* bare Ru(0001) versus methylated amorphous SiO₂ (SiOCH model) with 2.8 Si-CH₃ per nm² and 1.4 OH per nm², initial uptake of tricarbonyl(2,3-dimethylbutadiene)ruthenium with no inhibitor, P_prec = 10 Pa: transition-state theory on optB88-vdW//r2SCAN+rVV10 (no better than guessing on published processes) (remark: r2SCAN+rVV10 missed its lab check on sticking probabilities; first steps on ideal surfaces, not a film's selectivity; one patch of a glass that a learned potential made; the slab may have a lower form; this approach missed its lab check on selectivity; uptake on Ru(0001) may be too high; uptake on SiOCH may be too low) log10 of the uptake rate on Ru(0001) over that on SiOCH (150 °C) 10.5